r²SCAN gives rhombohedral CdCr2GeO6 (space group R3, #146) a mean electron effective mass of 1.48 electron masses.

GGA-PBEsol gives orthorhombic Eu2CuAu3Sn4 (space group C222, #21) (constrained to the Eu2CuAu3Ge4 lattice) a mean distance to the nearest neighbour of 2.637 Å and a mean distance from the Sn site to its 5 nearest neighbours of 2.535 Å.

r²SCAN predicts that tetragonal Pb3CdSe4 (space group I4/mmm, #139) has a density of 7.795 g/cm³, a mean distance to the nearest neighbour of 2.934 Å, a lattice constant a of 6.102 Å, a lattice constant c of 12.02 Å and a mean distance from the Cd site to its 6 nearest neighbours of 2.967 Å.

r²SCAN gives orthorhombic Fe9Mo3Co2 (space group Amm2, #38) (pressurized to 10 GPa) (remark: doubtful) a volume of 12 Å³ per atom.

rMS-RPBEl predicts that orthorhombic Pb2SnS3 (space group Pmmn, #59) ((001) plane strained biaxially by -0.5%) has an energy relative to the unstrained cell of 0.626 meV/atom and a mean in-plane stress, positive in tension of -0.651 GPa.

DFT-LDA gives orthorhombic ZrTe5 (space group Cmcm, #63) (under uniaxial strain of +1.5% in the [001] direction, other dimensions fixed) an energy relative to the unstrained cell of 1.604 meV/atom and a uniaxial stress, positive in tension of 0.989 GPa.

GGA-PBEsol gives rhombohedral KFeO3 (space group R-3, #148) a largest spin moment on one atom of 2.103 μB.

GGA-PBEsol predicts that monoclinic Ba3Zn2Sn4 (space group C2/m, #12) ((001) plane strained biaxially by +1%) has a volume of 32 Å³ per atom.